scalar-relativistic Hartree-Fock gives an isolated pair of neutral Zr and Te atoms (lowest electronic state found, relative to the separate atoms) (remark: not checked against measurements) an interaction energy at a separation of 2.4 Å of -1.738 eV.

scalar-relativistic r2SCAN predicts that an isolated neutral Mg–Sr atom pair (ΔE = E_pair − ΣE_atom, lowest electronic state identified) (remark: not checked against measurements) has an interaction energy at a separation of 0.5 Å of 957.8 eV, an interaction energy at a separation of 0.6 Å of 549.0 eV, an interaction energy at a separation of 0.7 Å of 325.3 eV, an interaction energy at a separation of 0.8 Å of 206.1 eV, an interaction energy at a separation of 0.9 Å of 138.9 eV and an interaction energy at a separation of 1 Å of 97.73 eV.

scalar-relativistic CCSD(T) gives an isolated neutral Se–Lu atom pair (ΔE = E_pair − ΣE_atom, lowest electronic state identified) (remark: not checked against measurements) an interaction energy at a separation of 0.35 Å of 8348.7 eV, an interaction energy at a separation of 0.6 Å of 1522.7 eV, an interaction energy at a separation of 0.7 Å of 837.7 eV, an interaction energy at a separation of 0.8 Å of 492.0 eV, an interaction energy at a separation of 0.9 Å of 303.6 eV and an interaction energy at a separation of 1 Å of 191.6 eV.

scalar-relativistic r2SCAN gives an isolated pair of neutral Pb and Bi atoms (lowest electronic state found, relative to the separate atoms) (remark: not checked against measurements) an interaction energy at a separation of 1 Å of 455.7 eV and an interaction energy at a separation of 1.1 Å of 291.5 eV.

scalar-relativistic Hartree-Fock gives an isolated neutral Ru–Bi atom pair (ΔE = E_pair − ΣE_atom, lowest electronic state identified) (remark: not checked against measurements) an interaction energy at a separation of 0.4 Å of 8201.2 eV, an interaction energy at a separation of 0.45 Å of 5736.8 eV, an interaction energy at a separation of 0.5 Å of 4139.7 eV, an interaction energy at a separation of 0.6 Å of 2314.7 eV, an interaction energy at a separation of 0.7 Å of 1347.1 eV and an interaction energy at a separation of 0.8 Å of 801.7 eV.

scalar-relativistic MP2 predicts that an isolated pair of neutral Ti and Br atoms (lowest electronic state found, relative to the separate atoms) (remark: not checked against measurements) has an interaction energy at a separation of 0.9 Å of 186.4 eV, an interaction energy at a separation of 1 Å of 119.8 eV, an interaction energy at a separation of 1.1 Å of 77.74 eV, an interaction energy at a separation of 1.2 Å of 51.31 eV, an interaction energy at a separation of 1.3 Å of 33.01 eV and an interaction energy at a separation of 1.4 Å of 20.56 eV.

scalar-relativistic Hartree-Fock predicts that an isolated neutral Se–Au atom pair (ΔE = E_pair − ΣE_atom, lowest electronic state identified) (remark: not checked against measurements) has an interaction energy at a separation of 0.35 Å of 9209.7 eV, an interaction energy at a separation of 0.4 Å of 6341.2 eV, an interaction energy at a separation of 0.45 Å of 4478.5 eV, an interaction energy at a separation of 0.5 Å of 3192.1 eV, an interaction energy at a separation of 0.6 Å of 1680.9 eV and an interaction energy at a separation of 0.7 Å of 957.8 eV.

scalar-relativistic CCSD(T) gives an isolated neutral He–Bi atom pair (ΔE = E_pair − ΣE_atom, lowest electronic state identified) (remark: not checked against measurements) an interaction energy at a separation of 0.35 Å of 779.5 eV, an interaction energy at a separation of 0.4 Å of 554.0 eV, an interaction energy at a separation of 0.45 Å of 403.1 eV and an interaction energy at a separation of 0.5 Å of 300.0 eV.

scalar-relativistic r2SCAN gives an isolated neutral He–Na atom pair (ΔE = E_pair − ΣE_atom, lowest electronic state identified) (remark: not checked against measurements) an interaction energy at a separation of 0.6 Å of 55.86 eV, an interaction energy at a separation of 0.7 Å of 37.53 eV, an interaction energy at a separation of 0.8 Å of 24.66 eV, an interaction energy at a separation of 0.9 Å of 16.01 eV, an interaction energy at a separation of 1 Å of 10.36 eV and an interaction energy at a separation of 1.1 Å of 6.719 eV.

scalar-relativistic Hartree-Fock predicts that an isolated pair of neutral B and Pb atoms (lowest electronic state found, relative to the separate atoms) (remark: not checked against measurements) has an interaction energy at a separation of 0.5 Å of 696.2 eV, an interaction energy at a separation of 0.6 Å of 402.0 eV and an interaction energy at a separation of 0.7 Å of 237.6 eV.

scalar-relativistic LDA gives an isolated neutral Cr–Fe atom pair (ΔE = E_pair − ΣE_atom, lowest electronic state identified) (remark: not checked against measurements) an interaction energy at a separation of 1.1 Å of 24.56 eV, an interaction energy at a separation of 1.2 Å of 10.82 eV, an interaction energy at a separation of 1.3 Å of 3.320 eV, an interaction energy at a separation of 1.4 Å of -0.492 eV, an interaction energy at a separation of 1.5 Å of -2.201 eV and an interaction energy at a separation of 1.6 Å of -2.766 eV.

scalar-relativistic PBE0 gives an isolated neutral Ni–W atom pair (ΔE = E_pair − ΣE_atom, lowest electronic state identified) (remark: not checked against measurements; lacks spin-orbit coupling, which matters here) an interaction energy at a separation of 1.6 Å of 4.795 eV, an interaction energy at a separation of 1.8 Å of 0.502 eV and an interaction energy at a separation of 2 Å of -1.014 eV.

scalar-relativistic MP2 gives an isolated pair of neutral Mg and Te atoms (lowest electronic state found, relative to the separate atoms) (remark: not checked against measurements) an interaction energy at a separation of 0.6 Å of 699.4 eV, an interaction energy at a separation of 0.7 Å of 435.3 eV, an interaction energy at a separation of 0.8 Å of 269.5 eV, an interaction energy at a separation of 0.9 Å of 166.9 eV, an interaction energy at a separation of 1 Å of 105.6 eV and an interaction energy at a separation of 1.1 Å of 68.87 eV.

scalar-relativistic PBE0 predicts that an isolated neutral Cd–La atom pair (ΔE = E_pair − ΣE_atom, lowest electronic state identified) (remark: not checked against measurements) has an interaction energy at a separation of 0.8 Å of 727.5 eV, an interaction energy at a separation of 0.9 Å of 455.4 eV, an interaction energy at a separation of 1 Å of 285.7 eV, an interaction energy at a separation of 1.1 Å of 182.5 eV, an interaction energy at a separation of 1.2 Å of 119.6 eV and an interaction energy at a separation of 1.3 Å of 80.42 eV.

scalar-relativistic MP2 predicts that an isolated neutral Zn–Sb atom pair (ΔE = E_pair − ΣE_atom, lowest electronic state identified) (remark: not checked against measurements) has an interaction energy at a separation of 2.4 Å of 0.272 eV and an interaction energy at a separation of 2.6 Å of 0.053 eV.

scalar-relativistic ωB97M-V predicts that an isolated neutral Br–Hg atom pair (ΔE = E_pair − ΣE_atom, lowest electronic state identified) (remark: not checked against measurements) has an interaction energy at a separation of 2.4 Å of -0.829 eV.